SnAlSrH (space group P3m1, #156) / evGW0 / calculated energy band gap 1.16 eV
Ba3P2 (space group Immm) / GGA-PBE / total magnetic moment per atom 0.00 μ_B/atom
LiMgNi2O4 (space group Imma) / GGA-PBE / calculated energy band gap 0.00 eV
AgLuTe$_{2}$ (space group P3m1, #156) / vdW-DF-cx / total magnetic moment per atom 0.00 μ_B/atom